First-principles data

The (001) facet of tetragonal GaPdZr₄ in I422, tetragonal was studied in RPBE, where its ΔE_CO* (RPBE) equals -2.56 eV.

Within RPBE, the (010) facet of orthorhombic MoPt₂Si₃ in Pmc2₁, orthorhombic (slab: large) is found to have a ΔE_CO* (RPBE) of -0.985 eV.

The (10-10) surface of V5CAs3 in P63/mcm (slab: large) was studied in RPBE, where its ΔE_CO* (RPBE) equals -1.42 eV.

The (010) facet of orthorhombic CN₂Ti₃ in Immm, orthorhombic was studied in RPBE, where its ΔE_CO* (RPBE) equals -0.40 eV.

Within RPBE, the (211) facet of tetragonal P₂Pd₄Y in P4₂/mnm, tetragonal is found to have a ΔE_CO* (RPBE) of -1.059 eV.

The (110) facet of tetragonal Mo₂O₅ in I4̄, tetragonal was studied in RPBE, where its ΔE_CO* (RPBE) equals -0.764 eV.

The (100) facet of tetragonal BrSe₄Sn₄ in I4/m, tetragonal was studied in RPBE (remark: relaxed again to a volume 12% larger than its try's), where its ΔE_CO* (RPBE) equals -0.03 eV, its ΔE_COOH* (RPBE) equals 0.17 eV and its E_ads(CO) − E_ads(COOH) (RPBE) equals -0.20 eV.

The (011̄8) facet of rhombohedral HfN₄Zr₃ in R3̄m, rhombohedral was studied in RPBE, where its ΔE_CO* (RPBE) equals -0.791 eV.

The (202̄1) facet of hexagonal CaNi₆Si₄ in P6̄m2, hexagonal was studied in RPBE, where its ΔE_CO* (RPBE) equals -1.62 eV.

Within RPBE, the (001) facet of tetragonal MgRhSn₄ in I4/mcm, tetragonal is found to have a ΔE_CO* (RPBE) of -0.39 eV.

Within RPBE, the (0001) facet of hexagonal NiTbZn in P6̄2m, hexagonal is found to have a ΔE_CO* (RPBE) of -2.04 eV.

The (110) facet of monoclinic IrNiO₄ in P2/c, monoclinic (slab: large) was studied in RPBE, where its ΔE_CO* (RPBE) equals -2.103 eV.